DFT results

According to BEEF-vdW, Cu2SnGaP4 (space group I-4) has a formation energy from the elements of -0.01 eV per atom. At the HSE06 level, rubidium lanthanum oxide (RbLaO$_2$) (space group P6$_3$/mmc) shows a computed E$_g$ (direct) of 5.028 eV.